Computed values

compound & symmetry & case & expt. & theory & result \\
\hline
rock-salt TiN & Fm$\bar{3}$m & biaxial ε$_{∥}$ = -1%, (110) plane & unstrained TiN (face-centred cubic, Fm-3m): density = 5.43 g/cm³ & DFT (PBEsol) & ρ$_{calc}$ 5.584 g/cc; mean nearest-neighbour distance 2.084 Å; shortest N–X distance (X in the first shell) 2.084 Å; maximum first-shell bond length around nitrogen 2.101 Å; lattice strain perpendicular to the (110) planes 0.608 % \\
NaAuClBr & R3m & - & - & DFT (PBE) & ρ$_{calc}$ 4.573 g/cc; mean nearest-neighbour distance 2.659 Å; lattice parameter a 4.515 Å; c lattice constant 20.69 Å; average Au-site bond length (6 nearest neighbors) 3.221 Å \\
Na$_{4}$Sb$_{3}$Br$_{3}$ & Cm & - & - & DFT (PBEsol) & ρ$_{calc}$ 3.471 g/cc; mean nearest-neighbour distance 2.810 Å; lattice parameter a 6.977 Å; length of lattice vector b 7.430 Å; c lattice constant 13.15 Å; conventional unit cell angle β 101.9 deg \\
InAlN2 & Pna21 & - & - & DFT (r2SCAN) & ρ$_{calc}$ 5.538 g/cc; mean nearest-neighbour distance 1.954 Å; lattice parameter a 5.715 Å; length of lattice vector b 6.647 Å; c lattice constant 5.361 Å; shortest In nearest-neighbor distance 2.152 Å \\